Simulation summary

Calculations on BaCaZr2O6 in Cmmm, No. 65 with DFT-PBEsol yield an energy relative to the P4/mmm (form 1) structure of -22.32 meV/atom.